Calculated properties

Q: What does MS0 give for a (100) film of La2ScGe2 (about 8 Å thick (on the ordered crystal's own axes), with Lu for the outermost La)?
A: The density of electronic states g(E) within roughly 0.2 eV on either side of the Fermi level is 0.832 states/eV per atom.

Task: estimate the SevenNet-0 (machine-learned potential) result for a neutral fluorine vacancy defect in HfAsO4F in C2/m, #12 (28-atom supercell, referenced to the pure elements) (remark: doubtful).
Answer: defect formation energy 3.4 eV

Task: estimate the PBEsol result for Rh4Ni3Ge in I4/mmm, #139.
Answer: density of electronic states g(E) within roughly 0.2 eV on either side of the Fermi level 1.367 states/eV per atom, electron spin polarization in an energy window around E_F -4.78 %, shear modulus (VRH average) 88.78 GPa, VRH-averaged elastic modulus E 237.5 GPa, elastic stiffness c11 342.5 GPa and elastic stiffness c12 156.8 GPa

Task: estimate the PBEsol result for a (010)-oriented CoCu3 surface in C2/m, #12 (4.9 Å thick).
Answer: work function φ 4.5 eV

Task: estimate the PBEsol result for a sheet of WSTe.
Answer: E_vac − E_VBM 5.0 eV

Q: What does PBEsol give for HfZrSbAs in P-6m2, #187 (remark: without LO-TO splitting)?
A: The highest phonon wavenumber at q = 0 (without LO–TO splitting) is 261 cm-1.

Q: What does r2SCAN give for Sc5SiSe5 in C2/m?
A: The ΔE_f is -1.8 eV/atom.

Task: estimate the vdW-DF2 result for an arsenic dopant on an antimony site in Ba2SbTe5 in I4mm, #107 (1-in-4 replacement).
Answer: density of electronic states g(E) within roughly 0.4 eV on either side of the Fermi level 0.335 states/eV per atom